SbAsO3 (Pna21); r2SCAN+rVV10; theoretical density: 4.85 g cm⁻³; E_hull (compound itself excluded from the hull): 25 meV atom⁻¹; atomization energy per atom: 4.25 eV per atom
LiCaPdH3 (P63/mmc); DFT-r2SCAN; theoretical density: 3.66 g cm⁻³; E_hull (compound itself excluded from the hull): 64 meV atom⁻¹; atomization energy per atom: 2.97 eV per atom
TiAl2Ge (I4/mmm); DFT-r2SCAN; theoretical density: 4.67 g cm⁻³; E_hull (compound itself excluded from the hull): 25 meV atom⁻¹; atomization energy per atom: 4.32 eV per atom; DOS at EF: 0.44 per eV per atom
SrPtAs (I41md); DFT-r2SCAN; theoretical density: 8.54 g cm⁻³; E_hull (compound itself excluded from the hull): -95 meV atom⁻¹; atomization energy per atom: 4.61 eV per atom; DOS at EF: 0.36 per eV per atom
lead selenide (Cmcm); rev-vdW-DF2; theoretical density: 8.26 g cm⁻³; E_hull (compound itself excluded from the hull): 47 meV atom⁻¹; vs experiment: PbSe (Fm-3m): density 8.15 g/cm³ (300 K)
HoNiSi3 (Cmmm); DFT-r2SCAN; theoretical density: 6.37 g cm⁻³; E_hull (compound itself excluded from the hull): -15 meV atom⁻¹; DOS at EF: 0.22 per eV per atom
yttrium diselenide (P4/nmm); DFT-r2SCAN; theoretical density: 5.95 g cm⁻³; E_hull (compound itself excluded from the hull): 43 meV atom⁻¹; atomization energy per atom: 4.85 eV per atom; DOS at EF: 0.13 per eV per atom
Li6Ba2Al (P-3m1); DFT-r2SCAN; theoretical density: 2.07 g cm⁻³; atomization energy per atom: 1.90 eV per atom
K2Na6Ni3Ga4 (P-3m1); DFT-r2SCAN; theoretical density: 2.44 g cm⁻³; E_hull (compound itself excluded from the hull): 58 meV atom⁻¹; atomization energy per atom: 2.37 eV per atom; DOS at EF: 0.47 per eV per atom
Nb2Sb2S4F (R-3m); vdW-DF-cx; theoretical density: 5.39 g cm⁻³; E_hull (compound itself excluded from the hull): 89 meV atom⁻¹; DOS at EF: 0.40 per eV per atom
LiCaMgSiN3 (C2/m); DFT-r2SCAN; theoretical density: 2.90 g cm⁻³; E_hull (compound itself excluded from the hull): 3 meV atom⁻¹; atomization energy per atom: 4.69 eV per atom
cadmium titanate (R3c); DFT-r2SCAN; theoretical density: 6.12 g cm⁻³; atomization energy per atom: 5.37 eV per atom; vs experiment: CdTiO3 (orthorhombic, Pnma): density 6.5 g/cm³ (298 K)
Cs2In3 (I4/mmm); DFT-r2SCAN; theoretical density: 4.98 g cm⁻³; E_hull (compound itself excluded from the hull): -16 meV atom⁻¹; atomization energy per atom: 2.02 eV per atom; DOS at EF: 0.03 per eV per atom
K3GeF7 (P4/mbm); DFT-r2SCAN; theoretical density: 3.18 g cm⁻³; E_hull (compound itself excluded from the hull): 9 meV atom⁻¹; atomization energy per atom: 4.12 eV per atom
rocksalt zirconium monophosphide; DFT-PBE; theoretical density: 5.49 g cm⁻³; E_hull (compound itself excluded from the hull): 46 meV atom⁻¹; atomization energy per atom: 6.22 eV per atom; DOS at EF: 0.47 per eV per atom; vs experiment: density 5.43 g/cm³ (α, X-ray)
Sc2AsSe (R-3m); DFT-r2SCAN; theoretical density: 4.94 g cm⁻³; E_hull (compound itself excluded from the hull): 6 meV atom⁻¹; atomization energy per atom: 5.12 eV per atom; DOS at EF: 0.42 per eV per atom
SrAl2S4 (I422); r2SCAN+rVV10; theoretical density: 2.76 g cm⁻³; E_hull (compound itself excluded from the hull): 28 meV atom⁻¹; atomization energy per atom: 4.78 eV per atom
Cs2PbSe2 (Ibam); DFT-r2SCAN; theoretical density: 4.78 g cm⁻³; E_hull (compound itself excluded from the hull): -17 meV atom⁻¹; atomization energy per atom: 2.92 eV per atom
Li2ZnSi (F-43m); DFT-r2SCAN; theoretical density: 3.29 g cm⁻³; atomization energy per atom: 2.61 eV per atom
BaPdHfS3 (Cmcm); DFT-r2SCAN; theoretical density: 6.67 g cm⁻³; E_hull (compound itself excluded from the hull): 95 meV atom⁻¹; atomization energy per atom: 5.25 eV per atom
NaAlSnS4 (I-4); DFT-r2SCAN; theoretical density: 2.74 g cm⁻³
AgScSe2 (R-3m); r2SCAN+rVV10; theoretical density: 5.95 g cm⁻³; E_hull (compound itself excluded from the hull): 38 meV atom⁻¹; atomization energy per atom: 4.44 eV per atom; vs experiment: AgScSe2 (orthorhombic, AgErSe2 type, P212121): density 5.33 g/cm³ (X-ray density)
Zr3Ir3BeP2 (P-62m); DFT-r2SCAN; theoretical density: 11.26 g cm⁻³; E_hull (compound itself excluded from the hull): -39 meV atom⁻¹; atomization energy per atom: 6.66 eV per atom; DOS at EF: 0.35 per eV per atom
Cu3P (P63/mmc); DFT-r2SCAN; theoretical density: 7.38 g cm⁻³; E_hull (compound itself excluded from the hull): 83 meV atom⁻¹; atomization energy per atom: 3.78 eV per atom; DOS at EF: 0.07 per eV per atom; vs experiment: Cu3P (Cu3As type, hexagonal): density 7.15 g/cm³
BaIn4Pb4 (I4/mmm); DFT-r2SCAN; theoretical density: 8.38 g cm⁻³; E_hull (compound itself excluded from the hull): 109 meV atom⁻¹; atomization energy per atom: 2.72 eV per atom; DOS at EF: 0.41 per eV per atom
K2SO4 (Pnma); DFT-r2SCAN; theoretical density: 2.69 g cm⁻³; E_hull (compound itself excluded from the hull): -201 meV atom⁻¹; atomization energy per atom: 4.34 eV per atom; vs experiment: density 2.668 g/cm³ (arcanite (β), X-ray)
PaAs2 (P4/nmm); DFT-r2SCAN; theoretical density: 9.65 g cm⁻³; E_hull (compound itself excluded from the hull): -143 meV atom⁻¹; atomization energy per atom: 5.10 eV per atom; DOS at EF: 0.61 per eV per atom
PtPb4 (P4/mcc); r2SCAN+rVV10; theoretical density: 12.31 g cm⁻³; atomization energy per atom: 3.83 eV per atom; DOS at EF: 0.451 per eV per atom
LiMo2B6 (P6/mmm); DFT-r2SCAN; theoretical density: 5.78 g cm⁻³; E_hull (compound itself excluded from the hull): 22 meV atom⁻¹; atomization energy per atom: 5.94 eV per atom; DOS at EF: 0.23 per eV per atom
half-Heusler MgNiBi; DFT-r2SCAN; theoretical density: 8.14 g cm⁻³; E_hull (compound itself excluded from the hull): -22 meV atom⁻¹; atomization energy per atom: 3.09 eV per atom; DOS at EF: 0.48 per eV per atom
GaGeO(BO3) (Pnma); DFT-r2SCAN; theoretical density: 4.39 g cm⁻³; E_hull (compound itself excluded from the hull): 64 meV atom⁻¹; atomization energy per atom: 5.47 eV per atom
ErNb4C5 (R-3m); DFT-r2SCAN; theoretical density: 8.37 g cm⁻³; E_hull (compound itself excluded from the hull): 6 meV atom⁻¹; DOS at EF: 0.31 per eV per atom